First-principles data

We ran scalar-relativistic PBE0 on an isolated neutral Y–Tc atom pair (lowest-energy state found, zero impact parameter, as a function of c.m. collision energy) (remark: not checked against measurements) and found that its r$_{min}$(E = 1 eV) is 1.717 angstrom, its r$_{min}$(E = 3 eV) is 1.653 angstrom, its r$_{min}$(E = 10 eV) is 1.521 angstrom, its r$_{min}$(E = 30 eV) is 1.349 angstrom, its r$_{min}$(E = 100 eV) is 1.121 angstrom and its r$_{min}$(E = 300 eV) is 0.903 angstrom.
We ran DD-PBE0 on HSE06 geometries on the complex formed by a Hf-on-In substitution and a vacant In site (Hf$_{In}$–Va$_{In}$) in ZnGaInO$_{4}$ (space group P2/m) (Ga and Zn ordered in rows, charge -1, spin 1/2, on the In site with 6 O at a mean 2.19 Å and the In site with 6 O at a mean 2.19 Å, about C1 symmetry, nucleus: In with 6 O at 2.09 to 2.27 Å, 2.23 Å from the atom with the most spin) and found that its NQCC of ¹¹⁵In is 159 MHz and its N↑ − N↓ in the atom's Voronoi cell is -0.005 electrons.
When Sr-site-substituted SrTiO$_{3}$ in the perovskite structure (5 Ca per 8 f.u.) (one quasi-random cell, stress-free, space group Pm, pseudocubic axes a ≤ b ≤ c, single domain at 0 K and fixed strain) is calculated with DFT-LDA (remark: the same calculation in r2SCAN+rVV10 missed its lab check; the perovskite cell's tilts and polarity may come from its cation order; the cell is polar, so this may be a frozen ferroelectric's response; omits the quantum motion that keeps real SrTiO3 non-polar), the Tr(ε$_{static}$)/3 is 180, the total (electronic + ionic) dielectric constant along a is 211, the static relative permittivity along the b axis is 184 and the ε$_{c}$(0) is 145.
We ran HSE06 on r2SCAN geometries on an O atom (neighbours Ga at 1.85 Å (which has 3 O), Ga at 1.88 Å (5 O), Zn at 2.11 Å (4 O), Zn at 2.14 Å (5 O); 3.43 Å from the defect) at an O vacancy (charge +1; the missing O was bonded to 1 In, 1 Ga and 1 Zn; nearest metals Ga at 1.9 Å, Zn at 2.1 Å, Zn at 2.6 Å, In at 3.0 Å and Ga at 3.7 Å) in non-crystalline In–Ga–Zn oxide with [In]:[Ga]:[Zn] = 2:1:2 (remark: not checked against measurements; a learned potential made the glass; this form is never the stable one in HSE06) and found that its isotropic component of the ¹⁷O hyperfine tensor is -31.6 MHz, its ¹⁷O HFC tensor principal value of least magnitude is -21.0 MHz, its intermediate-magnitude ¹⁷O A-tensor principal component is -21.2 MHz and its largest-magnitude principal value of the ¹⁷O hyperfine tensor is -52.4 MHz.